## clean ruthenium (0001) surface, tricarbonyl(trimethylenemethane)ruthenium adsorbed on a full inhibitor layer of butanal (bound by butanal → C4H7O* + ½ H2; 3.8 per nm²), lateral cell area: 1.57 nm²
transition-state theory on optB88-vdW//r2SCAN+rVV10 results
remark: not checked against measurements; with estimated vibrations
Arrhenius parameter Ea of molecular desorption at 250 °C: 0.62 eV
log10 of the molecular desorption rate constant in s⁻¹ at 150 °C: 10.2
log10 of the molecular desorption rate constant in s⁻¹ at 250 °C: 11.6
log10 of the molecular desorption rate constant in s⁻¹ at 350 °C: 12.5

## amorphous SiO2 surface with an OH density of 4.1 nm⁻², (1,3-cyclohexadiene)(p-cymene)ruthenium adsorbed, lateral cell area: 1.45 nm²
transition-state theory on r2SCAN+rVV10 results
remark: not checked against measurements; one patch of a glass that a learned potential made; the slab has a lower form
Arrhenius parameter Ea of molecular desorption at 250 °C: 1.14 eV
log10 of the prefactor of molecular desorption in s⁻¹ at 250 °C: 19.0
log10 of the molecular desorption rate constant in s⁻¹ at 150 °C: 5.4
log10 of the molecular desorption rate constant in s⁻¹ at 250 °C: 8.0
log10 of the molecular desorption rate constant in s⁻¹ at 350 °C: 9.8
log10 of the molecular desorption rate constant in s⁻¹ at 450 °C: 11.0

## bare TiN(100), MoCl5 adsorbed on a full inhibitor layer of HCOOH (bound by HCOOH → CHO2* + ½ H2; 5.6 per nm²), less one molecule per cell,, 1.78 nm² cell
transition-state theory on rev-vdW-DF2//r2SCAN+rVV10 results
remark: not checked against measurements; with estimated vibrations
Arrhenius parameter Ea of molecular desorption at 400 °C: 2.01 eV
log10 of the molecular desorption rate constant in s⁻¹ at 250 °C: -0.1
log10 of the molecular desorption rate constant in s⁻¹ at 400 °C: 4.3
log10 of the molecular desorption rate constant in s⁻¹ at 550 °C: 7.0

## bare W(110), butanoic acid adsorbed, 1.13 nm² cell
transition-state theory on optB88-vdW//r2SCAN+rVV10 results
remark: not checked against measurements; the adsorbed molecule has a nearly broken bond
Arrhenius parameter Ea of molecular desorption at 250 °C: 1.95 eV
log10 of the molecular desorption rate constant in s⁻¹ at 150 °C: -4.4
log10 of the molecular desorption rate constant in s⁻¹ at 250 °C: 0.1
log10 of the molecular desorption rate constant in s⁻¹ at 350 °C: 3.1
log10 of the molecular desorption rate constant in s⁻¹ at 450 °C: 5.2